As(NH2)2(g) dissociating to As(NH2)(g) and NH2(g) / PBE0-D3(BJ)//ωB97X-D3(BJ) (remark: not checked against measurements; a ground state's spin is unsure) / BDE(0 K) 2.79 eV
Si(001)-(2×1):Cl, reaction AsH3(g) + Cl* → AsH2* + HCl(g) (exchange with a surface group; the two bonds swap partners) at a surface Si atom, A_cell = 2.36 nm² / HSE06-D3(BJ)//r2SCAN+rVV10 (remark: not checked against measurements) / E(pre-reaction complex) − E(surface) − E(gas-phase reactant) -0.19 eV / E(separated products) − E(separated reactants) 0.17 eV / reaction energy ΔE from non-interacting reactants to adsorbed products, desorption not included 0.34 eV